{"compound": "ThTe4", "space_group": "P4/nbm, #125", "method": "r2SCAN+rVV10", "net magnetization [μB/atom]": 0.00}
{"compound": "NaNb8In", "space_group": "P4mm, #99", "method": "r2SCAN+rVV10", "formation energy from the elements [eV per atom]": -0.01}
{"compound": "MgHf3O", "space_group": "Pm-3m", "system": "(221) surface", "method": "r2SCAN+rVV10", "surface energy [J m⁻²]": 1.86}
{"compound": "La4GeS3", "space_group": "I4/mmm, #139", "method": "r2SCAN+rVV10", "cell volume per atom [A^3/atom]": 26.6}